Computed values

| Compound | Space group | Method | Result |
|---|---|---|---|
| Sr2Au6InGa | C2/m | r2SCAN | magnitude of C_Q(In) 147 MHz; highest NQR transition frequency for In 22.8 MHz; EFG V_zz (Ga) 4.85 ×10²¹ V/m²; EFG asymmetry parameter η at the Ga site 0.78; magnitude of C_Q(Ga) 20.0 MHz; highest NQR transition frequency for Ga 11.0 MHz |
| Sr2Pt3Zn4Ga | P-4m2 | r2SCAN | magnitude of C_Q(Ga) 8.31 MHz; highest NQR transition frequency for Ga 4.16 MHz |
| MgZnSnO₄ | Imma, orthorhombic | r2SCAN | magnitude of C_Q(Zn) 6.97 MHz; highest NQR transition frequency for Zn 1.91 MHz; EFG V_zz (Sn) -10.1 ×10²¹ V/m²; EFG asymmetry parameter η at the Sn site 0.57 |
| BiMgTaO5 | P21/c | r2SCAN | magnitude of C_Q(Mg) 4.36 MHz; highest NQR transition frequency for Mg 1.18 MHz; EFG V_zz (Ta) 19.5 ×10²¹ V/m²; EFG asymmetry parameter η at the Ta site 0.19; magnitude of C_Q(Ta) 1491 MHz; highest NQR transition frequency for Ta 318 MHz |
| BaAg2AuIn | Imm2 | r2SCAN | magnitude of C_Q(In) 167 MHz; highest NQR transition frequency for In 27.8 MHz |
| RbPuSbO6 | Imma | r2SCAN | magnitude of C_Q(Sb) 68.2 MHz; highest NQR transition frequency for Sb 20.3 MHz |
| K₂Mn₂Br₇ | P-1, triclinic | r²SCAN+U+rVV10 | magnitude of C_Q(Mn) 36.6 MHz; highest NQR transition frequency for Mn 9.73 MHz |
| Ta₆CrRu | I4/mmm, tetragonal | r2SCAN | magnitude of C_Q(Ru) 7.89 MHz; highest NQR transition frequency for Ru 2.37 MHz |